Calculated properties

ωB97M-V/SMD//B3LYP-D4 predicts that neutral Zr–O bond hydrolysis in ZrF3–OZr(OH)3 (ZrO2 cluster model) in water (3 further explicit waters, in pure water, hydrolysis) (remark: this method missed its lab check; includes the metal's uptake of water; the metal may hold too few waters; forms with a further bridge, which can be much lower, were left out) has an electronic energy of the pre-reaction complex with respect to the separated reactants of -170.8 kJ/mol. ωB97M-V/SMD//B3LYP-D4 predicts that the aqueous cleavage of the B-O bond of B(OH)2-OSi(OH)3 (a cluster model of borosilicate glass) by F⁻ (4 further explicit waters, etchant at 1 mol/L, associative path) (remark: this method missed its lab check) has an electronic energy of the pre-reaction complex with respect to the separated reactants of -67.7 kJ/mol, an electronic energy of the first transition state (B-F bond formation) relative to the separated reactants of -48.9 kJ/mol, a ΔEel(separated reactants → intermediate adduct) of -83.4 kJ/mol, a relative electronic energy of TS2 (B-O scission, separated reactants as zero) of -15.2 kJ/mol and an electronic energy of the post-reaction complex with respect to the separated reactants of -71.9 kJ/mol. ωB97M-V/SMD//B3LYP-D4 predicts that the aqueous Zn(OH)(H2O)2-SeH + HF reaction (Zn–Se cleavage, ZnSe cluster model) (3 further explicit waters, etchant at 1 mol/L, a path on which the metal first binds the new group) (remark: this method missed its lab check; includes the metal's uptake of water; the metal may hold too few waters) has an electronic energy of the pre-reaction complex with respect to the separated reactants of -109.1 kJ/mol, an electronic energy of the first transition state (Zn-F bond formation) relative to the separated reactants of -84.3 kJ/mol, an electronic energy of the intermediate (bond intact, new non-water ligand on the metal) relative to separated reactants of -110.2 kJ/mol, a relative electronic energy of TS2 (Zn-Se scission, separated reactants as zero) of -54.8 kJ/mol and an electronic energy of the post-reaction complex with respect to the separated reactants of -70.0 kJ/mol. ωB97M-V/SMD//B3LYP-D4 predicts that the reaction in which Br2 in water oxidizes the germanium–silicon bond of the SiGe model cluster GeH2(SiH3)-SiH3 (3 further explicit waters, etchant at 1 mol/L, one-step oxidation) (remark: this method missed its lab check) has an electronic energy of the pre-reaction complex with respect to the separated reactants of 6.9 kJ/mol, an electronic energy of the transition state relative to the separated reactants (Ge-Br forms, Si-Br forms, Ge-Si breaks and Br-Br breaks) of 53.3 kJ/mol and an electronic energy of the post-reaction complex with respect to the separated reactants of -321.4 kJ/mol. ωB97M-V/SMD//B3LYP-D4 predicts that HF2⁻-mediated In–N bond scission in the InN model cluster InCl2(H2O)-NHIn(OH)2(H2O) in water (3 further explicit waters, etchant at 1 mol/L, a path on which the metal first binds the new group) (remark: this method missed its lab check; includes the metal's uptake of water; the metal may hold too few waters; forms with a further bridge, which can be much lower, were left out) has an electronic energy of the pre-reaction complex with respect to the separated reactants of -135.0 kJ/mol, an electronic energy of the first transition state (In-F bond formation) relative to the separated reactants of -104.4 kJ/mol, an electronic energy of the intermediate (bond intact, new non-water ligand on the metal) relative to separated reactants of -149.9 kJ/mol, an E_elec(TS2, In–N breaking and H transfer) − E_elec(separated reactants) of -84.4 kJ/mol and an electronic energy of the post-reaction complex with respect to the separated reactants of -162.2 kJ/mol. ωB97M-V/SMD//B3LYP-D4 predicts that the aqueous reaction in which F⁻ breaks the Ge-Ge bond of the Ge model cluster Ge(GeH3)(OH)2-GeH3 (1 further explicit water, etchant at 1 mol/L, associative path) (remark: this method missed its lab check; with so few waters the separated reactants lie too high, so the etchant seems too reactive) has an electronic energy of the pre-reaction complex with respect to the separated reactants of -51.7 kJ/mol, an electronic energy of the first transition state (Ge-F bond formation) relative to the separated reactants of -28.9 kJ/mol, an electronic energy of intermediate 1 (adduct) referenced to the infinitely separated reactants of -38.6 kJ/mol, an electronic energy of the second transition state (Ge–Ge bond breaking) with respect to the isolated reactants of 15.4 kJ/mol, an electronic energy of the second intermediate (bond cleaved, new group on the central atom) relative to the separated reactants of 17.0 kJ/mol and a ΔEel of the H-transfer transition state TS3 vs. separated reactants of 56.8 kJ/mol. ωB97M-V/SMD//B3LYP-D4 predicts that HF2⁻-mediated Si–O bond scission in the SiGe model cluster SiH(GeH3)2-OH in water (3 further explicit waters, etchant at 1 mol/L, associative path) (remark: this method missed its lab check) has an electronic energy of the pre-reaction complex with respect to the separated reactants of -40.3 kJ/mol, an electronic energy of the first transition state (Si-F bond formation) relative to the separated reactants of -15.6 kJ/mol, a ΔEel(separated reactants → intermediate adduct) of -28.1 kJ/mol, an electronic energy of TS2 (Si–O bond cleavage and 2 H transfers) relative to separated reactants of -8.4 kJ/mol and an electronic energy of the post-reaction complex with respect to the separated reactants of -72.9 kJ/mol. ωB97M-V/SMD//B3LYP-D4 predicts that the aqueous cleavage of the Si-O bond of Si(CH3)3-OH (a cluster model of a low-k organosilicate) by OH⁻ (3 further explicit waters, etchant at 1 mol/L, associative path) (remark: this method missed its lab check) has an electronic energy of the pre-reaction complex with respect to the separated reactants of -55.4 kJ/mol, an electronic energy of the first transition state (Si-O bond formation) relative to the separated reactants of 8.5 kJ/mol, a ΔEel(separated reactants → intermediate adduct) of -0.8 kJ/mol, a relative electronic energy of TS2 (Si-O scission, separated reactants as zero) of 6.3 kJ/mol and an electronic energy of the post-reaction complex with respect to the separated reactants of -54.6 kJ/mol. ωB97M-V/SMD//B3LYP-D4 gives the aqueous hydrolysis of the Si-O bond of the silicon cluster model Si(SiH3)3-OH (3 further explicit waters, in pure water, associative path) (remark: this method missed its lab check) an electronic energy of the pre-reaction complex with respect to the separated reactants of -32.1 kJ/mol, an Eel(TS1) − Eel(separated reactants) for Si–O bond formation with H transfer of 53.0 kJ/mol, a ΔEel(separated reactants → intermediate adduct) of 43.7 kJ/mol, an electronic energy of TS2 (Si–O bond cleavage and 2 H transfers) relative to separated reactants of 50.8 kJ/mol and an electronic energy of the post-reaction complex with respect to the separated reactants of -32.9 kJ/mol. ωB97M-V/SMD//B3LYP-D4 gives the oxidative reaction of the HO2⁻ ion with the Ge–Ge linkage of GeH2(GeH3)–GeH3 (a molecular model of germanium) in aqueous medium (6 further explicit waters, etchant at 1 mol/L, one-step oxidation) (remark: this method missed its lab check) an electronic energy of the pre-reaction complex with respect to the separated reactants of -27.4 kJ/mol and an electronic energy of the post-reaction complex with respect to the separated reactants of -377.7 kJ/mol. ωB97M-V/SMD//B3LYP-D4 gives the reaction in water in which H2O2 oxidizes the Si–H bond of SiH(SiH3)2–H (a molecular model of silicon) (4 further explicit waters, etchant at 1 mol/L, multistep oxidation) (remark: this method missed its lab check) an electronic energy of the pre-reaction complex with respect to the separated reactants of -21.4 kJ/mol, a TS1 electronic energy relative to infinitely separated reactants (Si-O bond forming, 2 H transfers) of 58.6 kJ/mol, a ΔEel(separated reactants → intermediate adduct) of 54.9 kJ/mol, a second-TS electronic energy referenced to the separated reactants, H-O forms, Si-H breaks and O-O breaks of 100.4 kJ/mol and an electronic energy of the post-reaction complex with respect to the separated reactants of -440.5 kJ/mol. ωB97M-V/SMD//B3LYP-D4 gives Si-Si bond cleavage in SiH(SiH3)F-SiH3 (a cluster model of silicon) by NH2O⁻ in aqueous solution (3 further explicit waters, etchant at 1 mol/L, associative path) (remark: this method missed its lab check) an electronic energy of the pre-reaction complex with respect to the separated reactants of -37.4 kJ/mol, an electronic energy of intermediate 1 (adduct) referenced to the infinitely separated reactants of -105.8 kJ/mol, an electronic energy of the second intermediate (bond cleaved, new group on the central atom) relative to the separated reactants of -52.7 kJ/mol, an E_elec of the Si–O bond-forming transition state TS3 relative to the sum of the isolated reactant energies of -39.9 kJ/mol, a third-intermediate electronic energy relative to separated reactants, after bond scission with a new group on the centre of -49.5 kJ/mol and a TS4 electronic energy for the H-transfer step referenced to the reactants at infinite separation of -44.4 kJ/mol. ωB97M-V/SMD//B3LYP-D4 gives the aqueous cleavage of the Zr-O bond of Zr(OH)3-OZr(OH)3 (a cluster model of ZrO2) by water (no further explicit waters, etchant at 1 mol/L, hydrolysis) (remark: this method missed its lab check; includes the metal's uptake of water; the metal may hold too few waters; forms with a further bridge, which can be much lower, were left out) an electronic energy of the pre-reaction complex with respect to the separated reactants of -49.5 kJ/mol, an electronic barrier to Zr–O bond scission measured from the separated reactants of 3.2 kJ/mol and an electronic energy of the post-reaction complex with respect to the separated reactants of -1.5 kJ/mol. ωB97M-V/SMD//B3LYP-D4 gives H3PO4-assisted hydrolysis of the Si–O bond in the SiO2 cluster model Si(OSiH3)2Cl-OSiH3 in aqueous solution (3 further explicit waters, etchant at 1 mol/L, associative path) (remark: this method missed its lab check) an electronic energy of the pre-reaction complex with respect to the separated reactants of -43.2 kJ/mol, an electronic energy ΔE of intermediate 2 (adduct) referenced to the free reactants of -23.5 kJ/mol and an electronic energy of TS3 (Si-O bond cleavage) relative to the separated reactants of -12.1 kJ/mol. ωB97M-V/SMD//B3LYP-D4 gives HF2⁻-mediated Si–O bond scission in the SiO2 model cluster Si(OH)2F-OSiH3 in water (1 further explicit water, etchant at 1 mol/L, associative path) (remark: this method missed its lab check; with so few waters the separated reactants lie too high, so the etchant seems too reactive) an electronic energy of the pre-reaction complex with respect to the separated reactants of -51.2 kJ/mol, an electronic energy of the first transition state (Si-F bond formation) relative to the separated reactants of -46.9 kJ/mol, a ΔEel(separated reactants → intermediate adduct) of -62.5 kJ/mol, an E_elec(TS2, Si–O breaking and H transfer) − E_elec(separated reactants) of -32.1 kJ/mol and an electronic energy of the post-reaction complex with respect to the separated reactants of -82.1 kJ/mol. ωB97M-V/SMD//B3LYP-D4 predicts that aqueous-phase Hf–N bond scission by F⁻ in the model cluster HfF3-NHHf(OH)3 for the oxidised surface of hafnium nitride (3 further explicit waters, etchant at 1 mol/L, a path on which the metal first binds the new group) (remark: this method missed its lab check; includes the metal's uptake of water; the metal may hold too few waters; forms with a further bridge, which can be much lower, were left out) has an electronic energy of the pre-reaction complex with respect to the separated reactants of -264.1 kJ/mol, an electronic energy of the first transition state (Hf-F bond formation) relative to the separated reactants of -244.8 kJ/mol, an electronic energy of the intermediate (bond intact, new non-water ligand on the metal) relative to separated reactants of -326.2 kJ/mol, a relative electronic energy of TS2 (Hf-N scission, separated reactants as zero) of -243.4 kJ/mol and an electronic energy of the post-reaction complex with respect to the separated reactants of -348.9 kJ/mol.